Simulation summary

| Compound | Space group | Theory | Net magnetic moment [μB per atom] |
|---|---|---|---|
| CaInSbTe | P3m1 | r2SCAN+rVV10 | 0.0 |